Computed values

r²SCAN gives a pair made of a carbon self-interstitial and vanadium substituting for silicon in 4H-SiC (P6_3mc) (4H polytype, charge -1, C3v symmetry, atom: the defect's C, with 1 C and 1 V as neighbours) a C–C–V bond angle of 180 deg.